First-principles data

Calculations on the splitting of the Si–F bond in Si(SiH₃)₃–F (a cluster mimicking Si after halogen-based etching) by molecular water under aqueous conditions (associative route in pure H₂O, 4 explicit waters in addition to the reactants) with r²SCAN-D4/SMD//B3LYP-D4 (remark: this method missed its lab check) yield a free energy of activation ΔG_act (25 °C, max. rise from reactants or any prior minimum) of 67.6 kJ/mol and a log10 of the per-bond transition state theory rate in s⁻¹ at 25 °C in pure H2O of 1.0.